First-principles data

H2 adsorbed on a full inhibitor layer of hexafluoroacetylacetone (enol) (bound by Hhfac + OH* → C5HO2F6* + H2O; 0.7 per nm²) on SiOCH model surface of methylated a-SiO<sub>2</sub> (2.8 Si-CH<sub>3</sub>/nm², 1.4 OH/nm²) (A = 1.45 nm² per cell) was studied in ωB97M-V//r²SCAN+rVV10 (remark: r2SCAN+rVV10 missed its lab check on layers' densities and losses; one patch of a glass that a learned potential made; the slab may have a lower form), where its energy of molecular adsorption, with negative values meaning bound equals -0.06 eV. anatase TiO2 with 3 Ga for Ti and 1 interstitial Ga in 16 formula units (lowest arrangement found, stress-free, space group P1, the ideal anatase cell's axes a ≤ b, single domain at 0 K and fixed strain) was studied in DFT-PBEsol (remark: the same calculation in r2SCAN+rVV10 missed its lab check; the cell is polar, so this may be a frozen ferroelectric's response), where its differential permittivity along b averaged over fields from −1 to +1 MV/cm equals 70.4, its polarization change ΔP along b under a field of 1 MV/cm applied in the stiffer sense equals 5.20 μC/cm², its energy-storage density W at E = 1 MV/cm (E ∥ b, stiffer polarity) equals 2.63 J/cm³, its change in polarization on applying 1 MV/cm along the softer of the ±b directions equals 7.10 μC/cm² and its charged energy density for a b-axis field of 1 MV/cm with the dielectrically softer polarity equals 3.91 J/cm³. Within ωB97M(2)//PBE0-D3(BJ), the gas-phase reaction TiEtCl3 → TiHCl3 + C2H4 (remark: not checked against measurements) is found to have a ΔrH(298 K) of 151.6 kJ/mol. Within transition-state theory on r²SCAN-D4//PBE0-D3(BJ), the gas-phase reaction Si(NEt2)4 + NH3 → Si(NH2)(NEt2)3 + HNEt2 (remark: not checked against measurements; the barrier from the reactants' complex may be much higher) is found to have a log10 of the pseudo-first-order rate coefficient (s⁻¹) at 200 °C under 100 Pa of the co-reactant of -17.5, a log10 of the pseudo-first-order rate coefficient (s⁻¹) at 300 °C under 100 Pa of the co-reactant of -14.1 and a log10 of the pseudo-first-order rate coefficient (s⁻¹) at 400 °C under 100 Pa of the co-reactant of -11.7. Mo adatom on a free-standing 1T-HfS<sub>2</sub> monolayer with a nearest-neighbour S divacancy across the layer, one vacancy in the top and one in the bottom face was studied in rev-vdW-DF2 on r²SCAN+rVV10 geometries (remark: the same calculation in r2SCAN+rVV10 missed its lab check; may not be converged), where its E<sub>b</sub> at the lowest-energy site, relative to the free atom (positive = bound) equals 4.59 eV, its transition-state energy relative to the isolated atom, for passage through the sheet equals -3.18 eV, its energy at the global minimum site vs. adatom on the pristine sheet equals -0.44 eV and its energy at the top of the pass-through path measured from the adatom state on the pristine monolayer equals 0.97 eV. Mg on Al's site next to a vacancy of O in alpha-Al2O3 (space group R-3c) (charge -1, atom: Al with 5 O at 1.88 to 2.08 Å, 1.7 Å from the defect) was studied in HSE06 ΔSCF on r²SCAN geometries (remark: such values missed their lab check, which had only other elements), where its ΔBE(Al 2p) vs. defect-free bulk equals -1.04 eV. the reaction Ru(Me-amd)2(CO)2* + H* → Ru(Me-amd)(CO)2* + HMe-amd* on Ru/Si-terminated CsCl-type RuSi(110) (HMe-amd: N,N'-dimethylacetamidine, Me-amd: N,N'-dimethylacetamidinate) was studied in optB88-vdW//rev-vdW-DF2 (remark: the same calculation in rev-vdW-DF2 missed its lab check; the saddle is only one stage's, and another may be higher; DFT didn't follow the whole path), where its E<sub>a</sub> relative to separately adsorbed reactants equals 0.38 eV. nitrogen substituting for oxygen in amorphous indium gallium zinc oxide (In:Ga:Zn = 1:4:1) (site: O, original first shell: 3 Ga at 1.82/2.03/2.18 Å + 1 In at 2.34 Å) was studied in hybrid DFT (HSE06) (remark: a learned potential made the glass; not checked against measurements, and a related check on crystals missed; the RPA puts such levels lower in energy; one site in one model), where its trap depth E<sub>c</sub> − E<sub>t</sub> (+/-) equals 1.47 eV. thermal ALD of Ir on Ir(111) from Ir(C2H4)2(acac), then SiH4 (doses: 10 Pa for 2 s then 100 Pa for 10 s, with 5 s purges, acac: acetylacetonate) was studied in a mean-field microkinetic model on rev-vdW-DF2 (worse than guessing on published processes) (remark: this model missed its lab check; the model has no sink for the precursor's carbon, so any that stays limits growth; unlimited, CVD-like growth from an endless supply of gas, with solid Si favoured), where its net Ir atom uptake per ALD cycle at 400 °C equals 0.45 atoms/nm². Within r²SCAN+rVV10//rev-vdW-DF2, HI* + O* → OH* + I* on the silicon-terminated (110) surface of Mo<sub>3</sub>Si (remark: the same calculation in rev-vdW-DF2 missed its lab check; the top lies below the separated reactants or products) is found to have an E<sub>a</sub> relative to separately adsorbed reactants of -0.06 eV. Within DFT (LDA), wz-GaN:Li,Hf with 4.17% Li and 8.33% Hf as percentages of all cation sites (fully relaxed, single Ga<sub>42</sub>Hf<sub>4</sub>Li<sub>2</sub>N<sub>48</sub> SQS, single domain) (remark: the same calculation in r2SCAN+rVV10 missed its lab check) is found to have a piezo coefficient d33 of 4.5 pm/V, a piezo coefficient d31 of -2.1 pm/V, a piezo coefficient d15 of -3.6 pm/V and a d33,f (clamped film, along c) of 3.11 pm/V. An O atom (of a hydroxyl; neighbours Zn at 1.94 Å (which has 4 O), Zn at 2.22 Å (5 O), In at 2.26 Å (6 O); H at 0.991 Å; 0.99 Å from the defect) at interstitial H (charge +1; as a hydroxyl; nearest metals Zn at 2.2 Å, Zn at 2.3 Å, Zn at 2.4 Å, In at 2.8 Å and In at 2.9 Å) in a-In–Ga–Zn–O with cation ratio In:Ga:Zn = 5:1:6 was studied in r²SCAN with half a core hole (remark: such values missed their lab check; a learned potential made the glass), where its shift in the O K-edge absorption threshold with respect to the same atom without the defect equals 1.87 eV and its change in oxygen K-edge X-ray absorption centroid energy from that of the same atom without the defect equals 1.22 eV.